{"compound": "solid Ru(C17H29)(C13H19) (C17H29 has SMILES CC(C)(C)c1cc(C(C)(C)C)[c-](C(C)(C)C)c1, C13H19 has SMILES C=C(C)[CH-]C1=CCC2CC1C2(C)C)", "system": "molecular crystal, space group P212121, 4 formula units per primitive cell, hypothetical packing copied from the Fe analogue", "method": "rev-vdW-DF2", "average Ru–C bond length [Å]": 2.217, "nearest H–H distance between neighbouring molecules [Å]": 2.09, "smallest intermolecular C–H separation [Å]": 2.66, "nearest C–C distance between neighbouring molecules [Å]": 3.48}